{"compound": "wurtzite Al0.67Sc0.33N with Ga on 16.7% of the cation sites", "system": "(0001) film at +1% biaxial strain, one quasi-random Al24Sc16Ga8N48 cell, single domain", "method": "r2SCAN", "remark": "not checked against measurements", "piezoelectric constant e33 [C/m²]": 2.59, "piezoelectric constant e31 [C/m²]": -0.64, "piezoelectric constant e15 [C/m²]": -0.17, "piezoelectric constant e31,f of a clamped film [C/m²]": -2.30}
{"compound": "wurtzite-structure Al0.83Sc0.17N with 50% of its cation sites occupied by Ga", "system": "zero external stress, random alloy modelled by one Ga24Al16Sc8N48 SQS, no domain walls", "method": "r2SCAN", "remark": "not checked against measurements", "piezoelectric constant e33 [C/m²]": 1.35, "piezoelectric constant e31 [C/m²]": -0.54, "piezoelectric constant e15 [C/m²]": -0.28, "piezoelectric constant e31,f of a clamped film [C/m²]": -1.04}